Compound  System  Functional  Remark  N_broken (back bonds, per cell)
4H-SiC(000-1) terminated by one H per top-layer C atom, after adsorption of 4.1 HF nm⁻²  0.98 nm² cell  r2SCAN+rVV10  a rebuilt layer, which a real surface needn't reach; on the hexagonally stacked one of this polytype's two terraces  4